crystal  space group  system  functional  result
Ge7C  Amm2  -  GFN1-xTB (tight binding)  density of states within about 0.2 eV of the Fermi level 0.125 states/eV per atom
MoAg  Cmmm  +2% uniaxial strain along [001], other dimensions held  LDA  density of states within about 0.2 eV of the Fermi level 0.738 states/eV per atom; energy relative to the unstrained cell 5.601 meV/atom; uniaxial stress, positive in tension 5.591 GPa
Si2CGe  P3m1  -2.4% uniaxial strain along [0001]  PBEsol  density of states within about 0.2 eV of the Fermi level 0.241 states/eV per atom; mean Fermi velocity 5.163 10⁵ m/s; energy relative to the unstrained cell 5.648 meV/atom; uniaxial stress, positive in tension -5.545 GPa
NiRuW4  R-3m  -  PBEsol  density of states within about 0.2 eV of the Fermi level 1.007 states/eV per atom